Simulation summary

formula, space group, case, method, remark, result
NbNiAg3O5, "P-1, #2", -, r2SCAN+U, -, volume per atom 13.5 Å³ per atom
AlTaOs2, "P4/mmm, #123", -, r²SCAN, -, volume per atom 14.8 Å³ per atom
cubic sodium tungsten bronze (WNaO3), -, (100) facet, r²SCAN, -, surface formation energy 1.21 J m-2
Cu7MnTi8, "P4mm, #99", -, r²SCAN, -, bulk modulus B 132 GPa
GaMnLi2, "F-43m, #216", -, r²SCAN, -, volume per atom 14.9 Å³ per atom
ZrMgSe3, "Imma, #74", -, r2SCAN+rVV10, -, total magnetic moment per atom 0.00 Bohr magnetons per atom
ZnMn2As2, "P42/nmc, #137", -, "HSE06 fit to orders, Monte Carlo", "classical, and 398 K with the quantum factor", Néel temperature from HSE06 energy mapping 283 K
CuFeRh2O5, P-6m2, -, r2SCAN+U, the magnetic order is undecided, largest site-resolved magnetic moment 3.73 μ_B; μ_0M_s 0.19 T; FM stabilisation energy against the most favourable competing order -287.8 meV per magnetic atom
Al5Mn8V11, "C2/m, #12", -, r²SCAN, -, volume per atom 13.7 Å³ per atom
(103)-oriented Ba2Sb surface, "I4/mmm, #139", -, r2SCAN+rVV10, -, WF 1.84 eV
NbAlInSe5, "C2/m, #12", -, r2SCAN+rVV10, the magnetic order is undecided, total magnetic moment per atom 0.00 Bohr magnetons per atom
ZrY2N2S2, "P21/m, #11", -, r2SCAN+rVV10, -, mass per unit volume 4.68 g cm⁻³; formation energy with respect to competing phases 19 meV per atom; cohesive energy (E_coh) 6.52 eV per atom
LiBe3O5B, "P21, #4", -, r²SCAN, -, total magnetic moment per atom 0.00 Bohr magnetons per atom
V3Mg4O7, "R-3, #148", -, r2SCAN+U, -, "energy gain ΔE of the spin-spiral (SS) state vs. the lowest collinear state 6.0 meV per magnetic atom; turn angle per unit length of the magnetic spiral 305 ° per nm; spin-spiral wavelength λ 12 Å; spin-spiral turn angle between the closest neighbors that turn, measured from collinear alignment 81 deg"
NbNa4O5, "C2/c, #15", start: HSE06, DFT (HSE06), -, HSE06 starting-point band gap for G0W0 1.92 eV
Ag3K3P2, "R-3m, #166", -, r2SCAN+rVV10, -, mass per unit volume 4.06 g cm⁻³; formation energy with respect to competing phases -29 meV per atom; cohesive energy (E_coh) 2.81 eV per atom